Calculated properties

Task: estimate the PW6B95-D3(BJ)//ωB97X-D3(BJ) result for ligand exchange between Ti(CH$_3$)Cl$_3$ and SiH$_3$N(CH$_3$)$_2$ to give Ti(N(CH$_3$)$_2$)Cl$_3$ and SiH$_3$CH$_3$ in the gas phase (remark: not checked against measurements).
Answer: H(TS) − H(separated reactants) at 298 K on the singlet (S = 0) surface 42.3 kJ mol⁻¹

Task: estimate the harmonic transition-state theory on RPBE//rev-vdW-DF2 result for the reaction cyclo[C(CH3)(SiI3)CHCHCHCH]* → (MeCp)* + SiI3* on Si-terminated HfSi(210) (axes b < c < a) (remark: an adsorbate has partly split; it probably has a faster way to split; further bonds break past the saddle).
Answer: log10(k$_f$/s⁻¹) at 200 °C 11.3, log10(k$_f$/s⁻¹) at 300 °C 11.7, log10(k$_f$/s⁻¹) at 400 °C 12.0 and base-10 logarithm of the per-site reverse rate constant in s⁻¹ at 300 °C and unit coverages -7.5

Task: estimate the HSE06 result for the N-Y pair ($\mathrm{N_{i}}$–$\mathrm{Y_{Al}}$) in AlN (charge 0, spin 1/2, about Cs symmetry, nucleus: N with 1 N at 1.34 Å, 2 Al at 1.79 to 1.91 Å and 1 Y at 2.29 Å, part of the defect and with the most spin, mean of 2 alike).
Answer: ¹⁴N A-tensor eigenvalue of smallest magnitude -9.13 MHz, principal component of A(¹⁴N) with the second-largest magnitude -9.71 MHz, largest-magnitude principal value of the ¹⁴N hyperfine tensor 54.1 MHz and core spin-polarisation contribution to the ¹⁴N Fermi contact term -20.4 MHz

Q: What does ωB97M-V//ωB97X-D3(BJ) give for the reactant complex of the gas-phase protolysis GaF3 + HBr → GaBrF2 + HF (singlet) (remark: not checked against measurements)?
A: The ΔH_298 with respect to the isolated reactants is -44.8 kJ mol⁻¹.

Task: estimate the r2SCAN+rVV10 result for polar orthorhombic HfO$_2$ (space group Pca2_1) with 6.25% of the cations replaced by Al and 3.12% of the anions replaced by H (fully relaxed at zero stress, one Hf$_{30}$Al$_2$O$_{62}$H$_2$ special quasirandom structure, uniform switching path that exchanges the polar and spacer layers) (remark: not checked against measurements; another path to the same state is lower).
Answer: activation barrier for ferroelectric switching 94.6 meV per formula unit

Task: estimate the HSE06 ΔSCF on r2SCAN geometries result for an In atom (neighbours O at 2.05, 2.08, 2.11, 2.12 and 2.24 Å; nearest metal Ga at 3.15 Å) in a-InGaO (In:Ga = 3:1) (quenched, defect-free, sample ID 7) (remark: not checked against measurements; a learned potential made the glass).
Answer: In 3d chemical shift in binding energy, referenced to the average of all In sites in the defect-free film -0.17 eV

Q: What does LAK on r2SCAN geometries give for an O atom (bonded to 3 Ga at 1.84 to 2.13 Å) (the higher in coupling of 2 such) in Ga$_2$O$_3$ (amorphous) (quenched, defect-free, sample ID 7) (remark: such values missed their lab check; a learned potential made the glass)?
A: The ¹⁷O QCC (C_Q) is 4.80 MHz.

Q: What does r2SCAN+rVV10 give for a regular Si-O bond near the interface of HfO2/SiO2 on Si0.75Ge0.25(001) strained to Si (1.7 Å into the amorphous SiO2 from interface 1, the upper (001) face of Si0.75Ge0.25 against SiO2, total charge 0, reaction: among the atoms of Si-O + H2, a step that breaks Hf-H and H-H and forms O-H and Si-H) (remark: one path at one site in one model; a more direct path may be much lower; not checked against measurements)?
A: The activation barrier in the forward direction is 2.97 eV and the E$_a$,rev is 0.96 eV.

Q: What does PBEsol on HSE06 geometries give for the S-Mg pair ($\mathrm{S_{C}}$–$\mathrm{Mg_{C}}$) in C (Fd-3m) (charge -1, spin 1/2, about Cs symmetry, nucleus: C with 3 C at 1.50 to 1.52 Å and 1 S at 1.84 Å, 1.84 Å from the atom with the most spin) (remark: this charge is never the stable one; probably depends on the cell's size)?
A: The ¹³C Fermi contact term a is 130 MHz, the dipolar ¹³C hyperfine coupling constant T (A∥ = a$_{iso}$ + 2T) is 11.3 MHz and the Voronoi atomic spin population ρ is 0.109 electrons.

Task: estimate the binary-encounter-Bethe (BEB) theory on G0W0 levels//ωB97X-D3(BJ) result for gaseous Sn(allyl)Me3 (name: (allyl)trimethyltin) (remark: not checked against measurements).
Answer: electron energy at the ionization cross section maximum 68 eV

Task: estimate the DD-PBE0 on HSE06 geometries result for the Lu-Al pair ($\mathrm{Lu_{Hf}}$–$\mathrm{Al_{Hf}}$) in baddeleyite-type HfO$_2$ (charge -1, spin 1/2, about C1 symmetry, nucleus: Hf with 7 O at 2.03 to 2.28 Å, 3.72 Å from the atom with the most spin) (remark: this charge is never the stable one; the isotropic part lacks core polarization).
Answer: ¹⁷⁷Hf isotropic hyperfine parameter a$_{iso}$ -3.73 MHz and axial part (A∥ − A$_{iso}$)/2 of the ¹⁷⁷Hf hyperfine tensor 1.05 MHz

Q: What does r2SCAN on HSE06 geometries give for Cu on Zn's site next to interstitial Li in wurtzite ZnO (P63mc) (charge +1, spin 1/2, about C1 symmetry, nucleus: O with 4 Zn at 1.96 to 1.98 Å, 4.87 Å from the atom with the most spin)?
A: The C$_Q$(¹⁷O) is -0.46 MHz and the Voronoi atomic spin population ρ is 0.007 electrons.

Task: estimate the rev-vdW-DF2 result for an ordered monolayer of the alkyne C14H26 (R-C≡CH → RCC* + ½ H2, R = dodecyl) on clean Au(111) (grafting density 5.49 molecules/nm², 2 per simulation cell) (remark: not checked against measurements; without the herringbone reconstruction).
Answer: SAM formation energy per molecule vs the unfunctionalized surface and gas-phase precursor (negative if exothermic) -0.76 eV, energy change per unit area on reaction of the gas with the uncoated surface (negative if energy is released) -4.2 eV/nm² and work function Φ of the uncoated substrate 5.47 eV

Task: estimate the ωB97M-V//ωB97X-D3(BJ) result for the gas-phase reaction MoOCl4 + Si(OH)(CH3)(OSiH3)2 → Mo(OSi(CH3)(OSiH3)2)(OH)Cl4 (second reactant: a molecular model of a silanol beside a methyl; surface modeled: a low-k organosilicate) (remark: not checked against measurements).
Answer: enthalpy change from reactants to products at 298 K 21.0 kJ mol⁻¹, Gibbs free energy change for the reaction at 100 °C and 1 bar 97.9 kJ mol⁻¹, Gibbs free energy change for the reaction at 200 °C and 1 bar 118.7 kJ mol⁻¹, Gibbs free energy change for the reaction at 300 °C and 1 bar 139.4 kJ mol⁻¹ and Gibbs free energy change for the reaction at 400 °C and 1 bar 159.9 kJ mol⁻¹

Task: estimate the DD-PBE0 on HSE06 geometries result for Mn incorporated on the Si sublattice in zinc blende SiGe (F-43m) (an ordered alloy, charge -1, spin 2, about Cs symmetry, nucleus: Ge with 3 Si at 2.37 to 2.38 Å and 1 Mn at 2.46 Å, 2.46 Å from the atom with the most spin) (remark: may be spin-contaminated).
Answer: Voronoi atomic spin population ρ 0.027 electrons

Task: estimate the ωB97X-D3(BJ) result for the Ti(CH$_3$O)$_3$Br···CH$_3$OH precursor complex on the gas-phase protolysis pathway to Ti(CH$_3$O)$_4$ + HBr (in the singlet electronic state).
Answer: r(Ti–Br) of the scissile bond 2.48 Å, Mayer bond order (MBO) of the Ti–Br bond cleaved during the reaction 0.81, r(H–O) of the scissile bond 0.97 Å, Mayer bond order (MBO) of the H–O bond cleaved during the reaction 0.93, Ti-O bond distance (bond that forms during the reaction) 2.22 Å and Mayer bond order (MBO) of the Ti–O bond created during the reaction 0.34

Q: What does PBEsol ΔSCF on r2SCAN+rVV10 geometries give for a surface Ta atom (bonded to H and 3 N, and to 2 C and S of the adsorbate; 0.1 Å above the adsorbate-free surface's top heavy atom) beside reacted EtSH (split into C2H5 (on Ta), S (on Ta) and H (on Ta)) on bare θ-TaN(0001), ending in Ta (1.12 nm⁻² coverage) (remark: its lab check passed, but had no case like this; the surface is metastable, as it has a lower form; other products may be lower)?
A: The Ta 4f7/2 binding energy shift relative to the substrate peak is -0.16 eV.

Q: What does RPBE//rev-vdW-DF2 give for breakdown of CH$_3$OH* into CH$_3$* and OH* on an Mo(321) surface carrying a preadsorbed Cl layer of 7.2 atoms per nm² (slab area 1.11 × 10⁻¹⁴ cm² per cell)?
A: The activation energy from the adsorbed reactant is 0.92 eV, the activation barrier for the back reaction starting from separately adsorbed products is 2.19 eV and the difference in gas-referenced transition-state energy between the covered and clean surfaces (covered − clean) is 0.51 eV.

Q: What does RPBE ΔSCF on r2SCAN+rVV10 geometries give for a Mo atom (in ClMoO2; bonded to 2 O and Cl, and to Ag of the surface) of the adsorbed product of the step MoO2Cl2 → MoO2Cl* + Cl* on clean Ag(111) (0.87 nm⁻² coverage) (remark: its lab check passed, but had no case like this; its calibration, in a metal, may not carry over; the product may have lower forms; less sure for a transition metal in a compound)?
A: The Mo 3d5/2 core-level binding energy relative to E$_F$ (calibrated against one experimental peak) is 229.52 eV.

Task: estimate the r2SCAN result for rocksalt-structured AlN with 4.17% of its cation sites taken by Sr and 4.17% by Si (fully relaxed Al$_{44}$Sr$_2$Si$_2$N$_{48}$ supercell, one special quasi-random structure) (remark: the same calculation in r2SCAN+rVV10 missed its lab check).
Answer: energy relative to the wurtzite phase 463.3 meV per formula unit

Q: What does r2SCAN+rVV10 give for planar-constrained hexagonal h-GaN with 4.17% of the cations replaced by Be and 4.17% by Ge (fully relaxed Ga$_{44}$Be$_2$Ge$_2$N$_{48}$ supercell, one special quasi-random structure)?
A: The cell volume per cation is 21.99 Å³ and the c/a is 1.446.

Task: estimate the r2SCAN with semicore states result for an O atom (bonded to 2 In and 2 Zn at 2.07 to 2.40 Å) in a-InZnO (In:Zn = 1:5) (quenched, defect-free, sample ID 5) (remark: such values missed their lab check; a learned potential made the glass).
Answer: ¹⁷O QCC (C_Q) 4.23 MHz

Task: estimate the rev-vdW-DF2 result for the band of the antisymmetric Si-C stretch of CH3 bonded to Si (mixed with the rock of CH3 bonded to Si; 2 modes per cell) at the reacting site after the step SiMe3(NMe2) → SiMe3* + NMe2* on clean hexagonal La$_2$O$_3$(0001) (computational cell 1.2 nm² in area) (remark: such values missed their lab check in r2SCAN+rVV10; the product may have lower forms).
Answer: intensity-weighted band centre (harmonic) 662 cm⁻¹

Q: What does HISS give for interstitial H near the a-HfO$_2$/a-SiO$_2$ interface (0.1 Å from interface 1 in a-HfO$_2$, bonded to 1 O for q = +1 and to 1 Si for q = -1, E$_F$ at the VBM of a-HfO$_2$, relative to H$_2$ molecules) (remark: one site in one model; includes a wider rearrangement of the stack; not converged with the cell's size; not checked against measurements)?
A: The defect formation energy in charge state -1 is 4.93 eV.

Q: What does r2SCAN give for an interstitial O atom close to the interface between SiO$_2$ and 4H-SiC(11-20) (1.0 Å deep in the amorphous SiO$_2$ measured from interface #2, number of Si bonds 2 for charge +2 e and 2 for charge -2 e) (remark: one site in one model; its rebonding leaves an atom further out short of a bond; the same calculation in HSE06 missed its lab check)?
A: The effective U for charge state -1 is -1.01 eV.

Task: estimate the r2SCAN+rVV10//rev-vdW-DF2 result for an adlayer of atomic F on Ir(100) (1.19 nm² cell).
Answer: ΔE$_f$ per adsorbate at 0.8 nm^-2 vs. F$_2$(g), mean -2.98 eV, ΔE$_f$ per adsorbate at 2.5 nm^-2 vs. F$_2$(g), mean -3.05 eV, ΔE$_f$ per adsorbate at 5.0 nm^-2 vs. F$_2$(g), mean -3.02 eV, ΔE$_f$ per adsorbate at 7.6 nm^-2 vs. F$_2$(g), mean -2.94 eV, ΔE$_f$ per adsorbate at 10.1 nm^-2 vs. F$_2$(g), mean -2.87 eV and ΔE$_f$ per adsorbate at 13.4 nm^-2 vs. F$_2$(g), mean -2.72 eV

Q: What does rev-vdW-DF2 with HSE06 band edges give for Re on Zr's site in HfZrO4 (P-1) (an ordered alloy, with the pure elements as reservoirs) (remark: not checked against measurements)?
A: The E$_{form}$ (E$_F$ at midgap) is 7.33 eV and the preferred defect charge q with the electron chemical potential at mid-gap is 1 e.

Q: What does HSE06 give for an In-vacancy complex ($\mathrm{v_{Ge}}$–$\mathrm{In_{Ge}}$) in Ge (ground-state configuration in each charge state) (remark: the spin is unsure)?
A: The E$_f$(strained) − E$_f$(unstrained) for q = -1 at E$_F$ = E$_{VBM}$, hydrostatic ΔV/V$_0$ = -1.5% is -116 meV, the E$_f$(strained) − E$_f$(unstrained) for q = -1 at E$_F$ = E$_{VBM}$, hydrostatic ΔV/V$_0$ = +1.5% is 102 meV, the formation energy shift for q = -1 at E$_F$ = E$_V$ under -2% in-plane biaxial strain on (001), energetically preferred orientation is -358 meV, the formation energy shift for q = -1 at E$_F$ = E$_V$ under +2% in-plane biaxial strain on (001), energetically preferred orientation is -51 meV, the change in defect formation energy at -1% strain under uniaxial stress along [110] for charge state -1, most favorable orientation, Fermi level at the VBM is -175 meV and the change in defect formation energy at +1% strain under uniaxial stress along [110] for charge state -1, most favorable orientation, Fermi level at the VBM is -57 meV.

Task: estimate the PBEsol ΔSCF on r2SCAN geometries result for an N atom (bonded to 6 Ta at 2.17 to 2.29 Å; bonded to the added Ta; in the electrode's outer plane) at Ta on Al's site (2.4 Å into the amorphous Al2O3 from the electrode's outer plane) in a stack of amorphous Al2O3 between TaN(001) electrodes with 4.8 more O per nm² (remark: atoms' shifts narrowly missed their lab check; one small model of the interface; the stack has a lower, rebuilt form).
Answer: N 1s BE (vs. E$_F$, calibrated to one measured line) 398.17 eV, N 1s core-level shift relative to the mean binding energy inside the defect-free electrode -0.26 eV, N 1s core-level shift in the initial-state approximation, relative to the average for atoms inside the electrode in the absence of the defect -0.26 eV and final-state (FS) part of the nitrogen 1s photoemission shift from the average line inside the electrode before the defect is introduced 0.00 eV

Task: estimate the ωB97X-D3(BJ) result for gaseous Hf(CH3O)2(CH3)2.
Answer: μ 2.13 D

Task: estimate the r2SCAN with HSE06 band edges result for Nb incorporated on the Pb sublattice in tetragonal perovskite PbTiO$_3$.
Answer: zero-phonon line (ZPL) for hole capture at q = +2 1.78 eV, Franck-Condon shift d$_{FC}$ for capture of a hole by a center of charge +2 0.64 eV, mean energy of the phonons coupled to hole capture by a centre of charge +2 69 meV, HR factor S, lower limit (h⁺ capture, charge state +2) 9.3, ΔE$_b$ (classical, nonradiative hole capture, q = +2) 0.51 eV and PL FWHM (300 K, hole capture, initial charge +2) 0.53 eV

Q: What does HSE06 on r2SCAN geometries give for substitutional Ni on the Si site at the C core of the vacancy Frank partial in SiC (P6$_3$mc) (4H polytype, b = 1/4[0001], u = ⟨11-20⟩, stacking-fault plane (0001), lowest-energy core model found, linear defect density 1 per 12.3 Å) (remark: the same calculation in r2SCAN missed its lab check in Si; the core shifts or is rebuilt, so it depends on the defects' spacing; an electronic state is unsure)?
A: The defect–dislocation binding energy at E$_F$ = E$_V$ + 0.74 eV, positive for attraction is 2.95 eV and the defect–dislocation binding energy at E$_F$ = E$_V$ + 2.27 eV, positive for attraction is 1.07 eV.